Relaxed structures from a DFT study of the gas-phase protolysis Sc(N(CH3)2)3 + HBr → Sc(N(CH3)2)2Br + HN(CH3)2

They can include metastable forms and fragments. Learned potentials proposed many of the starting structures.

A free molecule (1 Br, 4 C, 12 H, 2 N and 1 Sc atoms, singlet), relaxed in ωB97X-D3(BJ):
20
pbc="F F F"
Sc 0.527 0.681 -0.628
Br 1.766 2.288 -2.099
C -2.057 1.972 -1.069
H -2.823 1.629 -1.792
H -1.316 2.567 -1.63
H -2.558 2.653 -0.353
N -1.416 0.854 -0.391
C -2.365 0.051 0.35
H -3.148 -0.373 -0.309
H -1.862 -0.793 0.848
H -2.881 0.641 1.134
C 1.039 -1.772 1.231
H 1.222 -2.794 0.846
H -0.041 -1.678 1.422
H 1.557 -1.692 2.207
N 1.489 -0.758 0.301
C 2.919 -0.852 0.039
H 3.191 -1.83 -0.403
H 3.24 -0.068 -0.668
H 3.516 -0.728 0.964

The products' complex (1 Br, 6 C, 19 H, 3 N and 1 Sc atoms, singlet), relaxed in ωB97X-D3(BJ):
30
pbc="F F F"
Sc -0.144 1.041 0.121
C -3.027 0.358 0.558
H -3.579 -0.417 -0.016
H -3.054 1.291 -0.033
H -3.603 0.542 1.487
N -1.658 -0.034 0.829
C -1.574 -1.252 1.601
H -0.52 -1.534 1.772
H -2.055 -1.158 2.596
H -2.064 -2.107 1.087
C 0.84 -1.418 -1.498
H 1.781 -1.29 -0.946
H 0.133 -1.962 -0.854
H 1.019 -2.015 -2.41
N 0.272 -0.097 -1.81
C -0.967 -0.188 -2.604
H -0.807 -0.735 -3.549
H -1.331 0.825 -2.821
H -1.726 -0.714 -2.008
C 2.023 0.121 2.239
H 2.507 0.809 2.962
H 1.162 -0.337 2.752
H 2.756 -0.686 2.024
N 1.597 0.807 1.043
C 2.692 1.468 0.36
H 3.202 2.215 1
H 2.324 2.019 -0.527
H 3.468 0.753 0.011
Br -0.62 3.25 -1.029
H 0.953 0.445 -2.335
